DFT results

the third transition state in the aqueous cleavage of the In-O bond of In(OH)2(H2O)-OIn(OH)2(H2O) (a cluster model of In2O3) by NH2OH (by its O), 3 further explicit waters, etchant at 1 mol/L, a path on which the metal first binds the new group; at this point: In-O breaks; B3LYP-D4/C-PCM; imaginary frequency (absolute value): 94 cm-1